Ni replacing Si in 4H-SiC (polytype 4H, Si h-site, defect charge -1, spin 2S = 3, no carrier-phonon scattering, orientational average) was studied in PBEsol (partly with r²SCAN force constants) + T-matrix and Boltzmann transport (remark: the same calculation in r2SCAN missed its lab check on dopants that give free carriers; the defect's scattering is probably a little low; leaves out scattering by the defect's spin or reorientation; from a small supercell, whose images affect the defect strongly), where its threshold defect concentration (10% decrease in lattice thermal conductivity κ_lat, 300 K) equals 3.9e+18 cm^-3 and its threshold defect concentration (50% decrease in lattice thermal conductivity κ_lat, 300 K) equals 8.9e+19 cm^-3.